Within HSE06-D3(BJ)//r2SCAN+rVV10, tetrakis(dimethylamido)hafnium adsorbed on a full inhibitor layer of p-toluidine (bound by toluidine + OH* → C7H8N* + H2O; 4.2 per nm²) on amorphous HfO2 with 6.7 OH per nm² (1.19 nm² cell) (remark: not checked against measurements; one patch of a glass that a learned potential made) is found to have an adsorption energy of the intact molecule, negative when bound of -0.71 eV.